Relaxed structures from a DFT study of interstitial Li at the As core of the 30° Shockley partial in GaAs (F-43m)

They can include metastable forms and reference structures, such as a clean host or a free molecule. Learned potentials proposed many of the starting structures, and made any amorphous part.

The defect in the dipole's cell (As288Ga288Li), relaxed in r2SCAN:
577
Lattice="21.4436 -19.6645 0.9696 20.3312 19.6645 -0.8532 0 0 16.0337" pbc="T T T"
As 12.496 9.408 -0.367
Ga 28.729 10.255 -0.28
As 17.191 6.129 -0.191
As 24.155 6.13 -0.155
Ga 19.512 6.942 -0.156
Ga 26.461 6.951 -0.205
As 19.491 9.398 -0.168
As 26.432 9.404 -0.207
Ga 14.83 10.215 -0.239
Ga 21.809 10.215 -0.16
As 14.856 12.677 -0.209
Ga 24.22 3.677 -0.101
As 21.818 12.672 -0.123
Ga 17.188 13.487 -0.136
Ga 24.131 13.496 -0.147
As 24.171 15.953 -0.071
As 17.252 15.944 -0.047
Ga 19.584 16.777 -0.022
As 12.839 -0.428 0.094
Ga 15.121 0.387 0.063
Ga 26.863 -2.856 0.233
Ga 12.941 -2.877 0.286
As 31.644 -3.585 0.392
Ga 10.708 -6.174 0.515
Ga 31.625 -6.068 0.491
As 10.676 -3.747 0.535
As 8.395 -6.974 0.607
Ga 6.149 -2.869 0.728
As 6.291 -0.4 0.846
Ga 33.998 -2.808 0.859
Ga 4.013 0.427 0.966
Li 9.256 0.892 0.99
As 41.214 -0.423 1.098
Ga 38.928 0.414 1.162
As 4.225 2.884 1.202
As 34.161 -0.366 1.284
Ga 6.575 3.696 1.266
As 6.638 6.153 1.363
Ga 34.489 3.75 1.507
As 34.528 6.191 1.539
Ga 8.983 6.933 1.549
Ga 11.329 10.254 1.611
As 11.384 2.769 1.66
As 32.19 2.997 1.676
As 13.675 6.107 1.714
Ga 29.909 7.006 1.673
As 29.893 9.445 1.696
Ga 13.727 3.639 1.777
Ga 27.681 3.684 1.849
As 27.623 6.14 1.79
Ga 16.006 6.932 1.798
Ga 22.993 6.942 1.85
As 15.996 9.393 1.779
As 22.965 9.396 1.841
Ga 18.322 10.209 1.833
Ga 25.275 10.215 1.806
As 25.273 12.667 1.843
As 18.433 2.856 1.9
As 25.383 2.859 1.907
Ga 20.744 3.672 1.913
As 20.68 6.126 1.856
As 18.34 12.668 1.871
Ga 20.661 13.489 1.889
As 23.223 -0.418 2.041
As 30.044 -0.407 1.952
Ga 18.582 0.405 2.046
Ga 25.523 0.406 2.005
As 20.714 15.947 1.975
Ga 23.034 16.781 1.955
As 16.293 -0.421 2.081
Ga 11.67 0.297 2.141
As 18.729 -16.787 2.21
Ga 21.041 -15.956 2.174
As 21.046 -3.683 2.184
Ga 16.4 -2.873 2.209
Ga 23.358 -2.869 2.187
As 21.108 -13.501 2.252
Ga 16.499 -12.666 2.313
Ga 23.428 -12.681 2.26
As 16.505 -10.217 2.336
As 23.452 -10.224 2.288
Ga 18.813 -9.403 2.291
Ga 25.777 -9.413 2.329
As 18.792 -6.951 2.272
As 25.77 -6.955 2.303
Ga 14.157 -6.147 2.348
Ga 21.103 -6.137 2.255
As 14.106 -3.697 2.289
As 28.054 -3.677 2.281
Ga 30.374 -2.82 2.318
Ga 28.095 -6.134 2.374
Ga 32.168 0.657 2.379
As 30.45 -10.255 2.476
Ga 11.879 -9.429 2.46
As 11.864 -6.991 2.49
As 32.794 -6.934 2.531
Ga 7.247 -6.171 2.632
Ga 9.551 -2.861 2.568
As 7.265 -3.729 2.698
Ga 35.135 -6.151 2.753
As 35.19 -3.692 2.842
Ga 37.545 -2.891 2.934
As 2.845 -0.415 2.953
Ga 0.558 0.421 3.019
Ga 7.42 0.379 2.955
As 37.786 -0.437 3.148
As 9.639 -0.535 3.248
Ga 35.503 0.367 3.251
As 7.741 2.843 3.276
As 35.615 2.856 3.463
Ga 10.136 3.575 3.592
As 10.154 6.066 3.582
Ga 33.381 6.995 3.562
As 12.492 9.4 3.642
Ga 31.085 3.852 3.69
As 31.051 6.266 3.681
Ga 12.484 6.921 3.691
Ga 28.737 10.227 3.724
As 14.929 2.835 3.83
As 28.842 2.864 3.841
As 17.188 6.124 3.818
Ga 26.464 6.951 3.8
As 19.488 9.393 3.839
As 26.432 9.4 3.799
Ga 14.823 10.215 3.77
Ga 21.805 10.21 3.848
As 14.845 12.68 3.802
As 21.918 2.854 3.927
Ga 17.247 3.669 3.881
Ga 24.22 3.672 3.905
As 24.159 6.127 3.851
Ga 19.509 6.938 3.852
As 21.812 12.666 3.884
Ga 17.177 13.487 3.877
Ga 24.125 13.486 3.86
As 24.162 15.943 3.939
Ga 22.063 0.402 4.034
Ga 28.916 0.383 3.976
As 17.233 15.945 3.972
Ga 19.562 16.777 3.99
As 19.77 -0.416 4.051
As 26.631 -0.42 4.052
Ga 15.146 0.389 4.086
As 22.182 -16.781 4.173
Ga 17.576 -15.962 4.231
Ga 24.512 -15.95 4.181
As 17.58 -3.691 4.209
As 24.534 -3.69 4.215
Ga 19.88 -2.868 4.179
Ga 26.851 -2.865 4.249
As 12.869 -0.455 4.184
As 17.641 -13.504 4.301
As 24.584 -13.494 4.266
Ga 19.951 -12.682 4.264
Ga 26.917 -12.682 4.328
As 19.968 -10.225 4.292
As 26.951 -10.22 4.348
Ga 22.284 -9.409 4.288
As 15.33 -6.962 4.337
As 22.269 -6.954 4.268
Ga 17.633 -6.141 4.278
Ga 24.589 -6.143 4.292
Ga 12.954 -2.909 4.312
As 13.05 -10.236 4.437
Ga 15.35 -9.409 4.351
As 29.299 -6.931 4.404
As 31.659 -3.583 4.397
Ga 29.286 -9.405 4.454
Ga 10.712 -6.203 4.522
Ga 31.629 -6.066 4.496
As 10.68 -3.771 4.535
As 8.397 -6.997 4.612
Ga 6.145 -2.905 4.733
Ga 34.037 -2.846 4.852
As 6.241 -0.436 4.91
Ga 32.252 0.653 4.862
Ga 3.977 0.43 4.984
As 41.157 -0.421 5.121
Ga 38.867 0.415 5.201
As 4.222 2.884 5.213
As 34.374 -0.432 5.279
Ga 6.575 3.695 5.279
As 6.636 6.152 5.372
Ga 34.509 3.754 5.484
As 34.536 6.193 5.547
Ga 8.984 6.928 5.548
As 32.226 2.976 5.64
Ga 11.327 10.253 5.618
As 11.376 2.768 5.676
As 13.673 6.102 5.721
Ga 29.904 7.006 5.714
As 29.894 9.44 5.719
Ga 13.713 3.632 5.793
Ga 27.672 3.685 5.828
As 27.618 6.14 5.799
Ga 16.003 6.929 5.805
As 15.994 9.39 5.784
As 22.96 9.389 5.848
Ga 18.32 10.204 5.84
Ga 25.271 10.201 5.814
As 30.241 -0.35 5.948
As 18.441 2.856 5.905
As 25.377 2.857 5.916
Ga 20.749 3.672 5.92
As 20.682 6.125 5.863
Ga 22.993 6.937 5.855
As 25.261 12.649 5.85
As 18.338 12.662 5.876
Ga 20.657 13.484 5.895
Ga 18.625 0.407 6.046
Ga 25.487 0.403 6.042
As 20.704 15.941 5.977
Ga 23.018 16.778 5.958
As 16.35 -0.427 6.074
As 23.199 -0.421 6.067
As 18.713 -16.786 6.223
Ga 21.028 -15.953 6.186
As 21.045 -3.686 6.199
Ga 16.427 -2.88 6.212
Ga 23.355 -2.872 6.2
Ga 11.619 0.346 6.167
As 21.101 -13.498 6.263
Ga 16.505 -12.665 6.32
Ga 23.422 -12.675 6.27
As 16.507 -10.217 6.348
As 23.451 -10.218 6.297
Ga 18.815 -9.404 6.302
Ga 25.778 -9.404 6.341
As 18.793 -6.953 6.286
As 25.777 -6.945 6.312
Ga 21.103 -6.139 6.267
As 14.141 -3.725 6.292
As 28.076 -3.657 6.286
Ga 30.402 -2.783 6.317
Ga 14.176 -6.173 6.354
Ga 28.106 -6.119 6.38
As 30.449 -10.259 6.483
Ga 11.891 -9.468 6.461
As 11.891 -7.042 6.472
As 32.789 -6.934 6.541
Ga 7.235 -6.209 6.635
Ga 9.55 -3.034 6.602
As 7.235 -3.772 6.713
Ga 35.128 -6.15 6.772
As 35.172 -3.689 6.877
Ga 7.34 0.423 6.943
Ga 37.521 -2.878 6.954
As 2.806 -0.419 6.953
Ga 0.537 0.425 7.014
As 9.517 -0.631 7.193
As 37.699 -0.417 7.199
Ga 35.404 0.446 7.338
As 7.754 2.845 7.284
As 35.595 2.904 7.486
Ga 10.152 3.589 7.602
As 10.153 6.074 7.589
Ga 33.378 6.983 7.577
As 12.492 9.403 7.648
Ga 31.085 3.731 7.678
As 31.071 6.181 7.683
Ga 12.486 6.927 7.695
Ga 28.728 10.228 7.733
As 14.947 2.845 7.832
As 28.813 2.886 7.841
As 17.194 6.13 7.824
Ga 26.459 6.941 7.812
As 19.488 9.395 7.848
As 26.429 9.391 7.808
Ga 14.826 10.211 7.777
As 14.851 12.673 7.807
Ga 29 0.442 7.913
As 21.917 2.854 7.939
Ga 17.259 3.676 7.886
Ga 24.22 3.674 7.916
As 24.153 6.126 7.862
Ga 19.514 6.94 7.859
Ga 21.805 10.208 7.856
As 21.806 12.664 7.893
Ga 17.182 13.484 7.881
Ga 24.118 13.48 7.866
As 24.14 15.935 7.941
As 26.7 -0.407 8.032
As 17.242 15.941 7.97
Ga 19.568 16.775 7.997
As 12.96 -0.462 8.097
As 19.755 -0.417 8.08
Ga 15.208 0.403 8.054
Ga 22.046 0.401 8.06
As 22.178 -16.779 8.179
Ga 17.574 -15.955 8.247
Ga 24.507 -15.946 8.189
As 17.578 -3.691 8.229
As 24.543 -3.682 8.224
Ga 19.878 -2.869 8.193
As 17.638 -13.499 8.314
As 24.582 -13.492 8.273
Ga 19.949 -12.679 8.276
Ga 26.917 -12.686 8.339
As 19.97 -10.223 8.304
Ga 22.286 -9.406 8.3
As 22.274 -6.951 8.279
Ga 17.631 -6.144 8.293
Ga 24.594 -6.138 8.301
Ga 12.992 -2.919 8.296
Ga 26.862 -2.856 8.251
As 26.95 -10.223 8.358
Ga 15.345 -9.418 8.366
As 15.328 -6.969 8.358
As 29.295 -6.933 8.413
As 31.643 -3.584 8.409
As 13.041 -10.241 8.462
Ga 29.284 -9.407 8.46
Ga 10.74 -6.305 8.498
Ga 31.624 -6.067 8.507
As 10.761 -3.898 8.497
As 8.398 -7.005 8.616
Ga 6.11 -2.901 8.733
Ga 33.998 -2.807 8.876
As 6.136 -0.427 8.877
Ga 3.897 0.444 8.989
As 41.181 -0.425 9.126
Ga 38.904 0.415 9.185
As 4.216 2.887 9.22
As 34.163 -0.366 9.302
Ga 6.585 3.681 9.283
As 6.637 6.142 9.383
Ga 34.488 3.75 9.531
As 34.528 6.19 9.569
Ga 8.983 6.931 9.556
Ga 11.328 10.254 9.625
As 11.428 2.806 9.67
As 32.189 2.997 9.696
As 13.689 6.128 9.725
Ga 29.91 7.002 9.693
As 29.894 9.44 9.716
As 9.578 -0.628 9.75
Ga 13.744 3.669 9.795
As 27.623 6.139 9.809
Ga 16.016 6.944 9.813
As 16 9.402 9.795
Ga 25.274 10.208 9.821
As 18.438 2.858 9.915
As 25.383 2.859 9.926
Ga 20.747 3.673 9.929
Ga 27.68 3.683 9.868
As 20.681 6.126 9.872
Ga 22.993 6.94 9.866
As 22.963 9.393 9.857
Ga 18.325 10.213 9.85
As 18.339 12.67 9.888
As 25.268 12.658 9.852
Ga 20.659 13.487 9.907
As 30.044 -0.407 9.97
Ga 11.771 0.384 10.031
Ga 25.523 0.406 10.027
As 20.705 15.943 9.991
Ga 23.021 16.775 9.97
As 16.304 -0.418 10.102
As 23.224 -0.417 10.068
Ga 18.591 0.408 10.07
As 18.72 -16.787 10.23
Ga 21.031 -15.952 10.195
As 21.048 -3.684 10.21
Ga 16.416 -2.872 10.227
Ga 23.359 -2.869 10.208
As 21.103 -13.498 10.272
Ga 16.499 -12.668 10.336
Ga 23.423 -12.678 10.281
As 23.45 -10.222 10.307
Ga 18.814 -9.404 10.313
As 18.794 -6.952 10.297
As 25.769 -6.954 10.322
Ga 21.105 -6.137 10.276
As 14.127 -3.71 10.312
As 28.053 -3.677 10.298
Ga 30.373 -2.82 10.335
As 16.505 -10.219 10.362
Ga 25.776 -9.411 10.35
Ga 14.164 -6.16 10.367
Ga 28.095 -6.133 10.391
Ga 9.568 -3.006 10.427
Ga 32.17 0.657 10.398
As 30.449 -10.256 10.49
Ga 11.883 -9.444 10.489
As 11.873 -7.008 10.518
As 32.793 -6.934 10.547
Ga 7.243 -6.195 10.635
As 7.257 -3.753 10.686
Ga 35.134 -6.151 10.77
Ga 7.501 0.403 10.754
As 35.188 -3.692 10.861
Ga 37.542 -2.891 10.955
As 2.794 -0.423 10.979
Ga 0.521 0.424 11.048
As 37.781 -0.438 11.177
Ga 35.5 0.365 11.275
As 7.808 2.82 11.271
As 35.614 2.853 11.485
Ga 10.184 3.6 11.599
As 10.164 6.083 11.589
Ga 33.377 7.006 11.591
Ga 31.085 3.854 11.71
As 31.051 6.269 11.703
Ga 12.495 6.935 11.703
As 12.496 9.41 11.657
Ga 28.739 10.238 11.74
As 14.938 2.857 11.842
As 17.194 6.13 11.834
Ga 26.465 6.956 11.818
As 26.435 9.407 11.816
Ga 14.828 10.222 11.787
As 14.848 12.685 11.819
As 21.916 2.857 11.946
As 28.843 2.866 11.86
Ga 17.256 3.675 11.898
Ga 24.219 3.675 11.924
As 24.16 6.13 11.869
Ga 19.513 6.942 11.869
As 19.492 9.397 11.856
Ga 21.809 10.213 11.865
As 21.818 12.67 11.899
Ga 17.181 13.489 11.896
Ga 24.132 13.49 11.873
As 24.176 15.946 11.943
Ga 28.917 0.384 11.995
As 17.237 15.946 11.992
Ga 19.567 16.777 12.013
As 12.804 -0.435 12.114
As 19.758 -0.414 12.082
As 26.633 -0.419 12.072
Ga 15.098 0.409 12.069
Ga 22.055 0.404 12.059
As 22.178 -16.78 12.19
Ga 24.51 -15.95 12.199
As 17.574 -3.686 12.237
As 24.535 -3.689 12.235
Ga 19.876 -2.866 12.201
Ga 17.574 -15.962 12.252
As 17.641 -13.505 12.323
As 24.583 -13.495 12.285
Ga 19.95 -12.682 12.286
Ga 26.92 -12.69 12.347
As 19.969 -10.226 12.313
Ga 22.284 -9.408 12.309
As 22.271 -6.954 12.289
Ga 17.629 -6.137 12.3
Ga 24.59 -6.142 12.311
Ga 12.944 -2.887 12.298
Ga 26.852 -2.864 12.268
As 26.952 -10.226 12.366
Ga 15.348 -9.403 12.375
As 15.325 -6.956 12.367
As 29.299 -6.933 12.42
As 31.659 -3.584 12.414
As 13.044 -10.221 12.477
Ga 29.286 -9.407 12.469
Ga 10.689 -6.139 12.505
Ga 31.629 -6.068 12.513
As 10.649 -3.679 12.505
As 8.393 -6.981 12.626
Ga 6.163 -2.9 12.731
As 6.326 -0.434 12.773
Ga 34.037 -2.847 12.871
Ga 4.036 0.42 12.937
Ga 32.251 0.653 12.882
As 41.159 -0.423 13.158
Ga 38.868 0.414 13.23
As 4.241 2.873 13.218
As 34.371 -0.434 13.301
Ga 6.6 3.662 13.265
As 6.649 6.129 13.381
Ga 34.509 3.755 13.504
As 34.536 6.195 13.567
Ga 8.988 6.932 13.558
Ga 11.329 10.254 13.635
As 11.41 2.821 13.678
As 32.226 2.977 13.659
As 13.687 6.128 13.737
Ga 29.905 7.021 13.732
As 29.89 9.459 13.739
Ga 13.735 3.667 13.809
Ga 27.672 3.692 13.845
As 27.619 6.148 13.817
Ga 16.015 6.944 13.822
As 16.002 9.402 13.801
Ga 25.275 10.214 13.832
As 18.434 2.858 13.925
As 25.377 2.861 13.934
Ga 20.745 3.672 13.939
As 20.682 6.127 13.881
Ga 22.994 6.942 13.873
As 22.965 9.396 13.865
Ga 18.328 10.213 13.857
As 18.348 12.67 13.893
As 25.27 12.665 13.867
Ga 20.669 13.491 13.913
As 30.242 -0.35 13.965
As 20.728 15.948 13.993
Ga 23.049 16.783 13.973
As 16.275 -0.414 14.088
As 23.198 -0.42 14.085
Ga 11.595 0.391 14.073
Ga 18.572 0.407 14.061
Ga 25.486 0.406 14.06
As 18.715 -16.787 14.242
Ga 21.031 -15.955 14.206
As 21.042 -3.684 14.218
Ga 16.395 -2.866 14.226
Ga 23.353 -2.87 14.218
As 21.104 -13.5 14.282
Ga 16.505 -12.662 14.339
Ga 23.424 -12.677 14.289
As 23.454 -10.22 14.315
Ga 18.814 -9.402 14.321
As 18.791 -6.95 14.305
As 25.779 -6.946 14.329
Ga 21.102 -6.137 14.285
As 14.1 -3.691 14.309
As 28.077 -3.658 14.303
Ga 30.402 -2.784 14.334
As 16.506 -10.214 14.368
Ga 25.78 -9.405 14.357
Ga 14.151 -6.141 14.369
Ga 28.107 -6.12 14.397
As 30.451 -10.257 14.498
Ga 11.87 -9.399 14.482
As 11.846 -6.951 14.498
As 32.79 -6.933 14.559
Ga 9.537 -2.908 14.59
Ga 7.242 -6.176 14.653
As 7.25 -3.736 14.723
Ga 35.13 -6.149 14.79
Ga 7.426 0.392 14.807
As 35.175 -3.689 14.895
Ga 37.525 -2.879 14.973
As 9.604 -0.547 14.984
As 2.894 -0.415 14.953
Ga 0.599 0.419 15.026
As 37.7 -0.419 15.223
As 7.769 2.842 15.308
Ga 35.406 0.444 15.357
As 35.598 2.902 15.501
Ga 10.165 3.628 15.595
As 10.157 6.099 15.606
Ga 33.373 6.999 15.586
Ga 31.086 3.735 15.694
As 31.07 6.187 15.698
Ga 12.495 6.934 15.715
As 14.937 2.839 15.849
Ga 29 0.444 15.928
As 28.814 2.889 15.856
Ga 17.249 3.674 15.908
As 26.701 -0.407 16.046
As 21.915 2.855 15.956
As 19.735 -0.415 16.084
Ga 22.033 0.402 16.07
As 22.194 -16.783 16.191
Ga 24.523 -15.956 16.2
As 17.56 -3.684 16.238
As 24.544 -3.682 16.239
Ga 19.864 -2.867 16.206
Ga 17.577 -15.957 16.265
As 17.64 -13.5 16.33
As 24.59 -13.499 16.286
Ga 19.951 -12.68 16.293
Ga 26.925 -12.692 16.346
As 19.972 -10.224 16.319
Ga 22.288 -9.406 16.315
As 22.275 -6.951 16.294
Ga 17.62 -6.136 16.304
Ga 24.595 -6.138 16.316
As 26.953 -10.228 16.37
Ga 15.34 -9.404 16.379
As 15.314 -6.954 16.367
As 29.296 -6.935 16.43
As 13.032 -10.218 16.466
Ga 29.286 -9.409 16.477
